Simulation summary

Formula & Space group & Theory & Density [g/cm³] & Energy above competing phases [meV/atom] & Cohesive energy [eV/atom] & States at Fermi level [per eV per atom] \\
\hline
AgTeF6 & Fm-3m & DFT-r2SCAN & 3.65 & 93 & 3.17 & 0.18 \\